ordered KNa0.5Li0.5S0.5Se0.5 (Pmm2, orthorhombic), (100) in-plane biaxial strain of +0.5% by r²SCAN+D3(BJ) => calculated E_g (direct) 3.231 eV